{"formula": "PdNi2InSb", "sg": "P3m1, #156", "xc": "PET-OMat-S (machine-learned potential)", "bulk modulus K [GPa]": 119}
{"formula": "(11-20) RbCoBiCl6 surface", "sg": "P312, #149", "case": "d_slab = 6.7 Å", "xc": "DFT-r2SCAN", "magnetic moment per atom [μB per atom]": 0.33}
{"formula": "(10-10) SrThCl6 surface", "sg": "R-3, #148", "case": "d_slab = 5.9 Å", "xc": "SOGGA", "remark": "doubtful: it includes the strain energy of another functional's geometry", "surface energy γ [J/m²]": 0.05}
{"formula": "CuF3", "case": "free-standing 2D crystal", "xc": "DFT-PBEsol", "remark": "doubtful", "work function Φ [eV]": 8.88}
{"formula": "(100) ZrTaC2 surface", "sg": "P4/nmm, #129", "case": "d_slab = 9.6 Å", "xc": "vdW-DF-cx", "remark": "doubtful", "D(E) averaged from about 0.2 eV below to about 0.2 eV above E_F [states/eV per atom]": 0.401}
{"formula": "(100) RbSr2BiO5 surface", "sg": "Immm, #71", "case": "d_slab = 8.5 Å", "xc": "DFT-r2SCAN", "computed minimum vertical band gap [eV]": 1.549}
{"formula": "Ti3RhCo5Ir3", "sg": "P2/m, #10", "xc": "PET-OMat-S (machine-learned potential)", "polycrystalline shear modulus in the Voigt-Reuss-Hill approximation [GPa]": 121.5, "Young's modulus (Voigt–Reuss–Hill average) [GPa]": 306.7, "maximum phonon frequency at Γ (simulation cell) [cm-1]": 272.5, "enthalpy of mixing ΔH_mix from the P2/m end members Ti3RhCo8 and Ti3RhIr8 [meV/atom]": -13.99, "Poisson's ratio (Hill)": 0.263, "longitudinal wave velocity of the polycrystalline aggregate [km s⁻¹]": 5.598}
{"formula": "RbHgF2Br", "sg": "P2_1/m, #11", "xc": "DFT-HSE06", "computed band gap [eV]": 3.85}
{"formula": "Sn2As2Te5", "sg": "P-3m1, #164", "xc": "rVV10", "ΔH_f [eV atom⁻¹]": -0.12}
{"formula": "PdCuP2O7", "sg": "C2, #5", "case": "neutral missing O atom (v_O) (site 1 of 4), 33-atom simulation cell", "xc": "DFT-HSE06", "remark": "not the ground state", "total spin moment m_s of the cell [μ_B]": 3, "maximum local spin moment [μ_B]": 0.812}
{"formula": "Sc2Zn2O5", "sg": "P-3m1", "case": "(10-10) surface, 8.3 Å film", "xc": "DFT-r2SCAN", "EA [eV]": 3.70}
{"formula": "(101) FeCo3Ga2 surface", "sg": "P4/mmm, #123", "case": "d_slab = 5.4 Å", "xc": "DFT-r2SCAN", "D(E) averaged from about 0.2 eV below to about 0.2 eV above E_F [states/eV per atom]": 0.450, "maximum local spin moment [μ_B]": 3.064}
{"formula": "ZnTe", "case": "Hf at the Zn position (Hf_Zn), substitution level 1/16", "xc": "WC", "remark": "doubtful: the moment doesn't fit the electron count, so bands are partly filled on this k-mesh", "total spin moment m_s of the cell [μ_B]": 1.75, "maximum local spin moment [μ_B]": 1.239}
{"formula": "MgY2HfO6", "sg": "P2_1/c, #14", "case": "N at the O position (N_O) (site 3 of 3), substitution level 1/24", "xc": "DFT-HSE06", "substitution energy [eV]": 5.66}
{"formula": "Fe6Co5Pd", "sg": "P-3m1, #164", "xc": "PBEsol+DMFT", "long-time d-shell moment in the paramagnet (maximum over sites) [μ_B]": 2.498, "maximum short-time (τ = 0) d-shell moment [μ_B]": 2.725}
{"formula": "ordered Zr0.5Ti0.5GeO4", "sg": "Cmm2, #35", "case": "Pd at the Ge position (Pd_Ge) (site 1 of 2), substitution level 1/4", "xc": "evGW@r2SCAN", "computed largest energy gap near the Fermi level [eV]": 3.218, "computed gap between the highest occupied and lowest unoccupied levels [eV]": 3.218}
{"formula": "ZrFeRhGa", "sg": "F-43m", "case": "(110) surface, 4.3 Å film", "xc": "DFT-r2SCAN", "average nearest-neighbour interatomic distance [Å]": 2.555, "slab thickness d between the centres of the outermost atoms [Å]": 2.422, "minimum interatomic distance [Å]": 2.545}
{"formula": "BaPdGa6", "sg": "P4/mmm, #123", "xc": "SOGGA11", "D(E) averaged from about 0.4 eV below to about 0.4 eV above E_F [states/eV per atom]": 0.326}
{"formula": "(100) BaTiO3 surface", "sg": "C2/m, #12", "case": "d_slab = 12.9 Å", "xc": "HISS", "E_vac − E_VBM [eV]": 6.60}
{"formula": "Ti5Zn2Al", "sg": "I4/mmm", "case": "(100) surface, 4.0 Å film", "xc": "DFT-HSE06", "D(E) averaged from about 0.2 eV below to about 0.2 eV above E_F [states/eV per atom]": 0.689}
{"formula": "Si6C5Ge", "sg": "Pm, #6", "case": "neutral missing C atom (v_C) (site 4 of 5), supercell size: 24 atoms, reference: pure elements", "xc": "DFT-PBEsol", "formation energy E_f [eV]": 2.77}
{"formula": "Mg3HfZr12", "sg": "P4/mmm", "case": "neutral Mg-on-Zr antisite (site 5 of 5), 32-atom cell, from the pure elements", "xc": "DFT-r2SCAN", "formation energy E_f [eV]": 0.37}
{"formula": "AlB2-type HfB2", "sg": "P6/mmm, #191", "case": "neutral native B interstitial (B_i), 24-atom simulation cell", "xc": "DFT-r2SCAN", "D(E) averaged from about 0.4 eV below to about 0.4 eV above E_F [states/eV per atom]": 0.137}
{"formula": "InGa6As7", "sg": "Cm, #8", "case": "P at the As position (P_As) (site 5 of 7), substitution level 1/21", "xc": "r2SCAN+SOC", "remark": "doubtful: it includes the strain energy of another functional's geometry", "substitution energy [eV]": -0.05}